Calculated properties

GeHf3O8 (I-42m, tetragonal) | DFT (r2SCAN) | smallest commensurate supercell area on Si(111) with at most 2% strain: 205 Å² | misfit strain for the best simple lattice match to Si(111): 9.2 %